ordered CuIn$_{0.5}$Al$_{0.5}$Se$_{1.5}$S$_{0.5}$ (P1); LDA (remark: doubtful: it includes the strain energy of another functional's geometry); ΔE$_{mix}$ vs. I$\bar{4}$ Cu$_{2}$InAlS$_{4}$ and I$\bar{4}$ Cu$_{2}$InAlSe$_{4}$: 2.670 meV/atom